rev-vdW-DF2//r2SCAN+rVV10 run on CO adsorbed on the clean La2O3(0001) surface of the hexagonal phase, associative (non-dissociative) adsorption at 0.83 nm⁻² finished: ΔE_ads (negative means binding) = -0.27 eV
r2SCAN+rVV10 run on tricarbonyl(1,3-cyclohexadiene)ruthenium adsorbed on bare monoclinic WO3(001), associative (non-dissociative) adsorption at 0.92 nm⁻² (remark: not checked against measurements) finished: ΔE_ads (negative means binding) = -1.00 eV
rev-vdW-DF2 run on H2O2_ads on iridium (111) (remark: this method missed its lab check) finished: binding energy to the surface (negative if bound) = -0.66 eV, formation energy w.r.t. H2O(g) + H2(g) = 2.78 eV
r2SCAN+rVV10 run on AlN(0001) with three F for every four top Al atoms and adsorbed AlCl3, associative (non-dissociative) adsorption at 1.00 nm⁻² (remark: not checked against measurements; partly dissociated, with a bond stretched by over 18%; the slab has an unscreened polarization field; counts from the monomer, though the vapour can be largely dimers; at best metastable, as a reacted form is lower in r2SCAN+rVV10; a bond of the surface opens) finished: ΔE_ads (negative means binding) = -3.79 eV
r2SCAN+rVV10 run on (CH3)2AlCl adsorbed on unterminated Ru(0001), associative (non-dissociative) adsorption at 0.99 nm⁻² (remark: this method missed its lab check; counts from the monomer, though the vapour can be largely dimers; at best metastable, as a reacted form is lower in r2SCAN+rVV10) finished: ΔE_ads (negative means binding) = -2.27 eV
rev-vdW-DF2//r2SCAN+rVV10 run on Cl2 adsorbed on the amorphous HfO2 surface carrying 6.7 OH per square nanometre, associative (non-dissociative) adsorption at 0.84 nm⁻² (remark: not checked against measurements; one small patch, and a learned potential made the glass) finished: ΔE_ads (negative means binding) = -0.62 eV
rev-vdW-DF2 run on Al(N(CH3)2)2Cl on the Al termination of RuAl(100) (remark: this method missed its lab check) finished: binding energy to the surface (negative if bound) = -3.19 eV, formation energy referenced to solid Al and gas-phase CH4, NH3, HCl and H2 = -1.00 eV
RPBE//rev-vdW-DF2 run on cyclo[CH2CH2CH2CHCH] adsorbed on Si/Ti-terminated C54-TiSi2(131) (axes a < b < c) (remark: the same calculation in rev-vdW-DF2 missed its lab check) finished: binding energy to the surface (negative if bound) = -0.19 eV, formation energy w.r.t. CH4(g) + H2(g) = 5.18 eV